Calculated properties

crystal  space group  system  functional  displacement d_max of the most displaced host atom [Å]
Rh₃PtTe₈  C2/m, monoclinic  neutral B at an interstitial site, 36-atom cell  r2SCAN meta-GGA  1.854
MgHgSe2  P21/m  neutral H interstitial, 32-atom cell  r2SCAN meta-GGA  0.433
CsRbCa2Bi2  P4mm  neutral Bi interstitial, 24-atom cell  r2SCAN meta-GGA  1.465
LaIrGe  P6₃/mmc, hexagonal  neutral H at an interstitial site, 24-atom cell  r2SCAN meta-GGA  0.072
Ba₄Ag₃Cu  Pmm2, orthorhombic  neutral antisite Ag on the Cu sublattice, 32-atom cell  r2SCAN meta-GGA  0.088
Na2IrF6  P-31m  neutral Ir interstitial, 27-atom cell  r2SCAN meta-GGA  1.868
SrLaAgS₂Te  Cmcm, orthorhombic  neutral Te vacancy, 36-atom cell  r2SCAN meta-GGA  0.839
Sr₂HfPtO₆  C2/m, monoclinic  neutral interstitial Pt, 30-atom cell  r2SCAN meta-GGA  0.630
CaY₈  I4/mmm, tetragonal  neutral C at an interstitial site, 27-atom cell  r2SCAN meta-GGA  0.107
Cd₆SeTe₅  P1, triclinic  neutral O at an interstitial site, 24-atom cell  HSE06 hybrid DFT  0.479
MoCrC  P3m1  neutral Cr interstitial, 27-atom cell  r2SCAN meta-GGA  0.253
Sc₅As₄Se  Immm, orthorhombic  neutral O at an interstitial site, 30-atom cell  r2SCAN meta-GGA  0.399
YGa₂Sb  P4/mmm, tetragonal  neutral H at an interstitial site, 32-atom cell  r2SCAN meta-GGA  0.316
Cs2Y2S3Te  P3m1  neutral Cs interstitial, 32-atom cell  r2SCAN meta-GGA  1.183
In₄NAs₂Sb  R3m, rhombohedral  neutral H at an interstitial site, 32-atom cell  r2SCAN meta-GGA  0.916
Sr2IrGaO6  C2/m  neutral O interstitial, 30-atom cell  r2SCAN meta-GGA  0.737